Nb2ZrHfN4 in Pmm2, orthorhombic by LDA (remark: doubtful: it includes the strain energy of another functional's geometry) → energy of mixing from ZrNbN2 and HfNbN2 in the P3m1 structure 0.289 meV/atom